Q: What does r2SCAN+rVV10 with HSE06 band edges give for cubic BaZrO3(100) on a tetragonal Ba2ZrO4(001) substrate?
A: The valence offset (film less substrate) is -0.108 eV and the conduction offset (film less substrate) is -0.0391 eV.

Task: estimate the r2SCAN+rVV10 with HSE06 band edges result for trigonal MgBr2(0001) on a rhombohedral ZrCl2(0001) substrate, coincidence cell 2.
Answer: valence offset (film less substrate) -3.48 eV and conduction offset (film less substrate) 0.612 eV

Q: What does r2SCAN+rVV10 with HSE06 band edges give for Fm-3m LiCl(100) on P43212 ZnP2(001)?
A: The valence offset (film less substrate) is -2.79 eV and the conduction offset (film less substrate) is 2.98 eV.

Q: What does r2SCAN+rVV10 with HSE06 band edges give for orthorhombic NdRhO3(100) on a tetragonal CuGaSe2(110) substrate (remark: 4f levels left out)?
A: The valence offset (film less substrate) is -0.502 eV and the conduction offset (film less substrate) is 0.397 eV.

Q: What does r2SCAN+rVV10 with HSE06 band edges give for cubic CaS(100) on a tetragonal LaOF(100) substrate, coincidence cell 3?
A: The valence offset (film less substrate) is 2.13 eV and the conduction offset (film less substrate) is -0.871 eV.

Q: What does r2SCAN+rVV10 with HSE06 band edges give for zinc-blende BeTe(110) on a monoclinic Nb2O5(100) substrate?
A: The valence offset (film less substrate) is 3.88 eV and the conduction offset (film less substrate) is 2.15 eV.

Q: What does r2SCAN+rVV10 with HSE06 band edges give for Pmc21 AlGaN2(100) [wurtzite (11-20)] on I-4 ZnGa2S4(100), fit 2?
A: The valence offset (film less substrate) is -0.0845 eV and the conduction offset (film less substrate) is 0.732 eV.

Q: What does r2SCAN+rVV10 with HSE06 band edges give for P42/nmc ZrO2(101) on Cmc21 Ag2GeS3(100)?
A: The valence offset (film less substrate) is -1.86 eV and the conduction offset (film less substrate) is 2.21 eV.

Q: What does r2SCAN+rVV10 with HSE06 band edges give for hexagonal MoTe2(0001) on an α-B6O(0001) substrate?
A: The valence offset (film less substrate) is 1.90 eV and the conduction offset (film less substrate) is 0.309 eV.

Q: What does r2SCAN+rVV10 with HSE06 band edges give for rhombohedral CdCl2(0001) on a cubic GaAs(111)B substrate?
A: The valence offset (film less substrate) is -4.39 eV and the conduction offset (film less substrate) is -0.832 eV.

Task: estimate the r2SCAN+rVV10 with HSE06 band edges result for cubic KTaO3(110) on a cubic CdS(110) substrate.
Answer: valence offset (film less substrate) -1.42 eV and conduction offset (film less substrate) -0.103 eV

Q: What does r2SCAN+rVV10 with HSE06 band edges give for trigonal La2O3(0001) on a TiO2(110) (P42/mnm) substrate, coincidence cell 2?
A: The valence offset (film less substrate) is 0.440 eV and the conduction offset (film less substrate) is 2.34 eV.

Q: What does r2SCAN+rVV10 with HSE06 band edges give for zinc-blende AlSb(110) on a chalcopyrite CuAlTe2(110) substrate?
A: The valence offset (film less substrate) is 0.373 eV and the conduction offset (film less substrate) is -0.184 eV.

Q: What does r2SCAN+rVV10 with HSE06 band edges give for cubic CuBr(110) on a tetragonal CuAlSe2(101) substrate, coincidence cell 2?
A: The valence offset (film less substrate) is -0.201 eV and the conduction offset (film less substrate) is -0.323 eV.

Q: What does r2SCAN+rVV10 with HSE06 band edges give for orthorhombic NaAlF4(010) on a sillenite Bi12GeO20(110) substrate?
A: The valence offset (film less substrate) is -3.58 eV and the conduction offset (film less substrate) is 2.34 eV.

Q: What does r2SCAN+rVV10 with HSE06 band edges give for rock-salt MgO(100) on a tetragonal InPS4(100) substrate?
A: The valence offset (film less substrate) is 1.15 eV and the conduction offset (film less substrate) is 4.38 eV.

Q: What does r2SCAN+rVV10 with HSE06 band edges give for cubic BaF2(110) on a cubic La2Hf2O7(110) substrate?
A: The valence offset (film less substrate) is -2.52 eV and the conduction offset (film less substrate) is 0.413 eV.

Task: estimate the r2SCAN+rVV10 with HSE06 band edges result for cubic NaCl(110) on an orthorhombic CaTiO3(100) substrate, coincidence cell 3.
Answer: valence offset (film less substrate) -1.28 eV and conduction offset (film less substrate) 1.48 eV

Q: What does r2SCAN+rVV10 with HSE06 band edges give for tetragonal ZnF2(100) on a rhombohedral AlF3(01-12) substrate, coincidence cell 2?
A: The valence offset (film less substrate) is 1.05 eV and the conduction offset (film less substrate) is -3.54 eV.

Q: What does r2SCAN+rVV10 with HSE06 band edges give for cubic LiBr(100) on a tetragonal Sr3Ti2O7(001) substrate?
A: The valence offset (film less substrate) is 0.695 eV and the conduction offset (film less substrate) is 3.38 eV.

Task: estimate the r2SCAN+rVV10 with HSE06 band edges result for rock-salt LiF(100) on a hexagonal AgCoO2(0001) substrate.
Answer: valence offset (film less substrate) -5.03 eV and conduction offset (film less substrate) 4.03 eV

Task: estimate the r2SCAN+rVV10 with HSE06 band edges result for cubic BaF2(111) on a monoclinic AlGa3N4(010) [wurtzite (11-20)] substrate.
Answer: valence offset (film less substrate) -4.16 eV and conduction offset (film less substrate) 0.941 eV

Task: estimate the r2SCAN+rVV10 with HSE06 band edges result for cubic KBr(100) on a tetragonal Li2CN2(213) substrate, coincidence cell 2.
Answer: valence offset (film less substrate) -0.998 eV and conduction offset (film less substrate) -0.400 eV

Task: estimate the r2SCAN+rVV10 with HSE06 band edges result for rock-salt KF(100) on a zircon-type TaBO4(110) substrate.
Answer: valence offset (film less substrate) -0.487 eV and conduction offset (film less substrate) 2.62 eV

Q: What does r2SCAN+rVV10 with HSE06 band edges give for rock-salt LiI(110) on a hexagonal Ba4Ta2O9(10-10) substrate?
A: The valence offset (film less substrate) is 1.38 eV and the conduction offset (film less substrate) is 0.739 eV.

Task: estimate the r2SCAN+rVV10 with HSE06 band edges result for trigonal HfSe2(0001) on a tetragonal TeO2(110) substrate.
Answer: valence offset (film less substrate) -0.0223 eV and conduction offset (film less substrate) -3.15 eV

Q: What does r2SCAN+rVV10 with HSE06 band edges give for Fm-3m CaS(100) on Cc Ga2Se3(010)?
A: The valence offset (film less substrate) is -1.10 eV and the conduction offset (film less substrate) is 0.243 eV.

Task: estimate the r2SCAN+rVV10 with HSE06 band edges result for P-4m2 InGaAs2(112) [zincblende (110)] on P-4m2 HgCdTe2(100) [zincblende (110)].
Answer: valence offset (film less substrate) 0.303 eV and conduction offset (film less substrate) 0.430 eV

Q: What does r2SCAN+rVV10 with HSE06 band edges give for tetragonal ZrO2(001) on a pyroxene-type BiGaO3(100) substrate, coincidence cell 2?
A: The valence offset (film less substrate) is -0.693 eV and the conduction offset (film less substrate) is 2.06 eV.

Q: What does r2SCAN+rVV10 with HSE06 band edges give for monoclinic AlNbO4(110) on a zinc-blende ZnTe(110) substrate?
A: The valence offset (film less substrate) is -3.52 eV and the conduction offset (film less substrate) is -0.443 eV.

Q: What does r2SCAN+rVV10 with HSE06 band edges give for ferroelectric orthorhombic HfO2(100) on a rhombohedral Bi2Te2S(0001) substrate?
A: The valence offset (film less substrate) is -2.64 eV and the conduction offset (film less substrate) is 3.17 eV.

Task: estimate the r2SCAN+rVV10 with HSE06 band edges result for Pm-3m SrMnO3(100) on P63mc ZnO(11-20).
Answer: valence offset (film less substrate) -0.189 eV and conduction offset (film less substrate) -0.760 eV